Task: estimate the HSE06 with spin-orbit coupling where it matters, at 300 K result for Ba3 O6 Y2 (space group I4/mmm, tetragonal).
Answer: n-type DOS effective mass m_d* at the HSE06 level 2.26 m0